First-principles data

HSE06 run on 4H-SiC, beryllium–gallium complex (Be_Si–Ga_Si), ground-state structure at each charge state q (remark: the spin is unsure; it may have changed its form; not checked against measurements) finished: Fermi level above EV at which the stable charge state changes between 0 and -1, with -2% biaxial strain in the (001) plane = 0.362 eV
HSE06 run on ferroelectric orthorhombic HfO2, magnesium–yttrium complex (Mg_Hf–Y_Hf), ground-state structure at each charge state q (remark: the supercell may bias an open shell's anisotropy; not checked against measurements) finished: slope of the defect formation energy versus biaxial strain in the (001) plane (tensile positive) for charge state 0 = -48 meV/%, slope of defect formation energy vs. axial tensile strain, uniaxial stress in the [100] direction, q = 0 = 79 meV/%
HSE06+D3(BJ)//r2SCAN+rVV10 run on a 4-atom Mn cluster on bare Si(100), with buckled dimers (p(2×2)), unreacted with the surface (remark: the same calculation in r2SCAN+rVV10 missed its lab check; an atom lies within the surface; the heaped form may be barely stable, or a saddle; its magnetic state differs between methods; the flat form isn't level) finished: energy difference between heaped or upright and flat-lying structures (former minus latter) = 0.93 eV
rev-vdW-DF2 run on OH-terminated α-cristobalite SiO2(101) with 4.9 single Si-OH groups per nm², band of the antisymmetric In-O stretch of OH bonded to In (one mode per cell) at the reacting site before the step In-O-H* + HfCl4 → In-O-HfCl3* + HCl (earlier: InMe3 binds at O-H and loses Me as CH4, then H2O replaces the grafted group's Me with OH, releasing CH4 (twice)), 1.6 nm² surface cell (remark: not checked against measurements) finished: infrared band strength per cell for out-of-plane polarisation = 1.6 km/mol